zirconium nitride (P63/mmc, no. 194) by DFT (PBEsol) (remark: doubtful: it includes the strain energy of another functional's geometry) -> formation enthalpy -2.15 eV atom⁻¹ [lab value: ZrN (Fm-3m): formation enthalpy = -368.4 kJ/mol, or -1.909 eV/atom (298 K)]
WReS3Se (P3m1, no. 156) by MACE-MPA-0 (machine-learned potential) (remark: doubtful: it includes the strain energy of another functional's geometry) -> formation enthalpy -0.48 eV atom⁻¹
RbBaInP2 (P-4m2, no. 115) by PET-MAD-S 1.6 (machine-learned potential) -> formation enthalpy -0.46 eV atom⁻¹
ScCu2GaO4 (P-3m1, no. 164) by DFT (r2SCAN) -> formation enthalpy -2.02 eV atom⁻¹
ferroelectric lithium niobate, Cc input geometry by DFT (PBEsol) (remark: doubtful: it includes the strain energy of another functional's geometry) -> formation enthalpy -2.64 eV atom⁻¹ [lab value: formation enthalpy = -1338 kJ/mol, or -2.774 eV/atom]
TiSnS4 (Cmmm) by DFT (r2SCAN) (remark: doubtful: it includes the strain energy of another functional's geometry) -> formation enthalpy -0.84 eV atom⁻¹
Al2NP (P-4m2) by MACE-MPA-0 (machine-learned potential) -> formation enthalpy -0.84 eV atom⁻¹
Hf4Nb3 (Imm2) by r2SCAN+rVV10 (remark: doubtful: it includes the strain energy of another functional's geometry) -> formation enthalpy 0.21 eV atom⁻¹
Sr2TiSnO6 (P4mm, no. 99) by DFT (PBE) (remark: doubtful: it includes the strain energy of another functional's geometry) -> formation enthalpy -2.57 eV atom⁻¹
Al3P2As (I-4m2, no. 119) by DFT (PBE) -> formation enthalpy -0.58 eV atom⁻¹
RbGd2Ag3Te5 (Cmcm, no. 63) by PBE+U -> formation enthalpy -1.07 eV atom⁻¹
TaSbO5 (I4mm, no. 107) by MS2 (remark: doubtful: it includes the strain energy of another functional's geometry) -> formation enthalpy -2.02 eV atom⁻¹